Simulation summary

crystal  space group  case  functional  result
Ge3SiO8  R-3  +1.6% uniaxial strain along [1-100]  PBE+D3  calculated electronic band gap 1.34 eV
orthorhombic ordered Hf0.25Ti0.75O2  C222  (010) plane strained biaxially by +3%  GFN1-xTB (tight binding)  energy relative to the unstrained structure 11.24 meV per atom; ⟨σ_∥⟩ (tension positive) 5.544 GPa